Computed values

Calculations on Ga2Co3Mn3 (Pmmm) with r2SCAN yield a ρ × λ (worst axis) of 15.3 ×10⁻¹⁶ Ω m² and a spin polarization P of the electric current of 65 %.
Calculations on Ni3CuGa2 (P4/mmm) with r2SCAN yield a ρ × λ (worst axis) of 15.0 ×10⁻¹⁶ Ω m².
Calculations on Ru5FeNb4 (C2/m) with r2SCAN yield a ρ × λ (worst axis) of 29.6 ×10⁻¹⁶ Ω m² and a spin polarization P of the electric current of -3 %.
With r2SCAN, we obtain for La2Pd2Pt6Sb (Amm2) a ρ × λ (worst axis) of 37.0 ×10⁻¹⁶ Ω m².
Calculations on Pd3Si (C2/m) with r2SCAN yield a ρ × λ (worst axis) of 51.7 ×10⁻¹⁶ Ω m².
Calculations on Rh4TiZr2As4 (Pm) with r2SCAN yield a ρ × λ (worst axis) of 45.5 ×10⁻¹⁶ Ω m².
With r2SCAN, we obtain for Au3Zr2 (P4/nmm) a ρ × λ (worst axis) of 85.4 ×10⁻¹⁶ Ω m² and a spin polarization P of the electric current of -33 %.
With r2SCAN, we obtain for ordered Hf0.5Ti1.5As (I4mm) a ρ × λ (worst axis) of 42.5 ×10⁻¹⁶ Ω m².
Calculations on BaAu2Al2 (I4/mmm) with r2SCAN yield a ρ × λ (worst axis) of 18.5 ×10⁻¹⁶ Ω m².
With r2SCAN, we obtain for Sc5SnSe4 (I4/m) a ρ × λ (worst axis) of 18.5 ×10⁻¹⁶ Ω m².
Calculations on Cu4Sc2CaSi4 (Immm) with r2SCAN yield a ρ × λ (worst axis) of 60.4 ×10⁻¹⁶ Ω m².
Calculations on Cu3Ca4Ge (Pmm2) with r2SCAN yield a ρ × λ (worst axis) of 49.5 ×10⁻¹⁶ Ω m².
Calculations on RhHf6Sb2 (P-62m) with r2SCAN yield a ρ × λ (worst axis) of 58.2 ×10⁻¹⁶ Ω m².
With r2SCAN, we obtain for CoErC2 (Amm2) a ρ × λ (worst axis) of 31.8 ×10⁻¹⁶ Ω m².
Calculations on AlNiNb (I4mm) with r2SCAN yield a ρ × λ (worst axis) of 15.1 ×10⁻¹⁶ Ω m².
With r2SCAN+rVV10, we obtain for Ti2PS2 (R-3m) a ρ × λ (worst axis) of 74.0 ×10⁻¹⁶ Ω m².
Calculations on Rh4HfScSi2 (Amm2) with r2SCAN yield a ρ × λ (worst axis) of 31.4 ×10⁻¹⁶ Ω m².
Calculations on RuMgO4 (Pnc2) with r2SCAN yield a ρ × λ (worst axis) of 95.8 ×10⁻¹⁶ Ω m².
With r2SCAN, we obtain for AuCu14As (Amm2) a ρ × λ (worst axis) of 13.2 ×10⁻¹⁶ Ω m².
Calculations on Ni6Zr5Mg (Immm) with r2SCAN yield a ρ × λ (worst axis) of 21.0 ×10⁻¹⁶ Ω m².
With r2SCAN, we obtain for Co3Si (P63/mmc) a ρ × λ (worst axis) of 14.9 ×10⁻¹⁶ Ω m² and a spin polarization P of the electric current of 72 %.
Calculations on MgZr5Ru6 (Immm) with r2SCAN yield a ρ × λ (worst axis) of 19.2 ×10⁻¹⁶ Ω m².
With r2SCAN, we obtain for GaNi5P2 (Immm) a ρ × λ (worst axis) of 12.9 ×10⁻¹⁶ Ω m².
Calculations on In5Ir2La4 (P2/m) with r2SCAN yield a ρ × λ (worst axis) of 27.7 ×10⁻¹⁶ Ω m².